First-principles data

Compound, Case, Theory, Remark, net spin moment of the cell at charge -1 [μ_B], "Nearest-neighbour distance of the N atom (N–Ga), q = -1 [Å]", "q_IAO(N), charge state -1 [e]"
oxygen-vacancy–nitrogen complex near the interface of an amorphous Al2O3 film on amorphous InGaZnO4, "0.2 Å deep in a-InGaZnO4, measured from interface 1", HSE06, one site in one model, 0.00, 1.852, -1.23